formula, symmetry, case, functional, remark, result
mercury(II) molybdate (HgMoO4), #15, -1.2% biaxial strain in the (100) plane, r2SCAN, without LO-TO splitting, maximum zone-center phonon frequency (no LO-TO splitting) 929 cm^-1
K2Li4BiSb, #25, -, r2SCAN, -, frequency of the lowest Γ-point optical mode (negative values denote imaginary frequencies) 65.07 cm^-1
ScRhPt2, P4/mmm, -2% uniaxial strain along [100], PBEsol, -, volume per atom 15.0 A^3/atom
zinc-blende indium bismuthide, -, -, PBEsol, -, highest zone-center phonon frequency of the computed cell 140.3 cm^-1
Al5N2P2As, R3m, -2% uniaxial strain along [1-100], PBEsol, -, density of states within about 0.2 eV of the Fermi energy 0.084 states/eV per atom; elastic strain energy 2.250 meV per atom; uniaxial normal stress (compression negative) -2.231 GPa
BaSrGaGe, Amm2, -, HSE06, -, bulk modulus B 30 GPa
Rb3LuCl6, #148, -, WC, -, bulk modulus B 15 GPa
YScGeO5, C2/c, -, B3PW91, -, calculated VBM–CBM gap 5.62 eV
CdIn2SiAsP3, #8, -, optB88-vdW, doubtful: it includes the strain energy of another functional's geometry, excess enthalpy over a mechanical mixture of I-42m CdIn2SiAs4 and I-42m CdIn2SiP4 3.764 meV per atom
Cs2HfBr4I2, #139, -, rSCAN, -, calculated VBM–CBM gap 2.98 eV
AgGa4AlSe8, #111, -, PBEsol, without LO-TO splitting, maximum zone-center phonon frequency (no LO-TO splitting) 357 cm^-1
Au2AlGaS4, #82, -, r2SCAN+rVV10, -, harmonic average of the effective mass of holes over crystal directions 0.460 mₑ
Fe7Ga, #139, -, MACE-MPA-0 (machine-learned potential), -, bulk modulus B 182 GPa
Mg5ZnS2Te4, #156, -, PBEsol, -, frequency of the lowest Γ-point optical mode (negative values denote imaginary frequencies) 21.94 cm^-1; mean electronic dielectric constant ε_∞ 5.707; n_∞ (orientational average) 2.389
Sc4ZrCu, #123, -, r2SCAN+SOC, -, density of states within about 0.2 eV of the Fermi energy 1.171 states/eV per atom
TaTiN2, #150, on the lattice of TaMoN2, WC, -, density of states within about 0.4 eV of the Fermi energy 0.425 states/eV per atom